Calculated properties

Rb2S in Pnma
functional: DFT-PBEsol
lowest Γ-point phonon frequency excluding acoustic modes (imaginary reported as negative): 30.71 cm⁻¹
average high-frequency dielectric constant: 3.672
static refractive index n(0) averaged over directions: 1.916

Al$_{2}$O$_{3}$ in R3m, -2% (0001) biaxial strain
functional: PET-OMAD-S (machine-learned potential)
lowest Γ-point phonon frequency excluding acoustic modes (imaginary reported as negative): 230.7 cm⁻¹